Formula & Case & Functional & Remark & Result \\
\hline
amorphous InGaZnO₄ cooled from the melt at 270 K/ps & O atom (bonded to 1 In and 2 Ga at 1.84 to 2.06 Å), no defects, quench #2 & DFT-r2SCAN & such values missed their lab check; a learned potential made the glass & NQCC C_Q for ¹⁷O 5.60 MHz; quadrupole asymmetry parameter η 0.39 \\
amorphous indium gallium zinc oxide with an atomic ratio of In:Ga:Zn = 2:1:1 & O atom (bonded to 3 In and 1 Zn; 3.62 Å from the defect) at an O vacancy (charge +2; the missing O was bonded to 1 In, 1 Ga and 1 Zn; nearest metals Ga at 2.1 Å, Zn at 2.1 Å, In at 2.3 Å, In at 3.7 Å and In at 3.8 Å) & LAK on r2SCAN geometries & such values missed their lab check; a learned potential made the glass & NQCC C_Q for ¹⁷O 2.93 MHz \\